According to rev-vdW-DF2, Ca3GeTe4 in R3m has a V/N of 31 Å3/atom.
According to vdW-DF3-opt2, RuAsP in Pmn21 has an energy relative to competing phases of 7 meV per atom.